First-principles data

At the r2SCAN level, LiBeAs (space group P4/nmm, No. 129) shows a theoretical density of 3.49 g/cc, an energy relative to the most stable decomposition products of -121 meV/atom and a cohesive energy of the solid of 3.33 eV/atom. When LiBeAs (P4/nmm) is measured, the density is 3.41 g/cm³ (ZrSiS type, single crystal).

According to r2SCAN+U, Na13Ni7O20 (space group P2/m, No. 10) has a theoretical density of 4.29 g/cc and an energy relative to the most stable decomposition products of 33 meV/atom.

At the r2SCAN+rVV10 level, B2 TiZn (space group Pm-3m) shows a theoretical density of 6.25 g/cc, an energy relative to the most stable decomposition products of 31 meV/atom, a cohesive energy of the solid of 3.53 eV/atom and a Fermi-level density of states of 0.22 per eV per atom.

At the r2SCAN level, Mn2FeO4 (space group C2/c, No. 15) shows a theoretical density of 4.98 g/cc, an energy relative to the most stable decomposition products of 13 meV/atom and a cohesive energy of the solid of 5.14 eV/atom.

At the r2SCAN+rVV10 level, HgXe (space group Pm-3m) shows a theoretical density of 5.96 g/cc, an energy relative to the most stable decomposition products of 212 meV/atom and a cohesive energy of the solid of 0.25 eV/atom.

At the r2SCAN level, Mo13Fe3Pt16 (space group Cmmm) shows a theoretical density of 15.72 g/cc, an energy relative to the most stable decomposition products of 92 meV/atom, a cohesive energy of the solid of 5.82 eV/atom and a Fermi-level density of states of 0.70 per eV per atom.

At the r2SCAN level, Li3TcO5 (space group P4/nmm, No. 129) shows a theoretical density of 3.31 g/cc and a cohesive energy of the solid of 4.68 eV/atom.

According to r2SCAN+rVV10, Rb2Pb2Se3 (space group C2/c, No. 15) has a theoretical density of 5.29 g/cc, an energy relative to the most stable decomposition products of 31 meV/atom and a cohesive energy of the solid of 3.20 eV/atom.